Calculated properties

- Hf3WCo2Ge3 in Amm2, orthorhombic, on the lattice of Ti3WCo2Ge3: hybrid DFT (HSE06) calculated energy gap 0.00 eV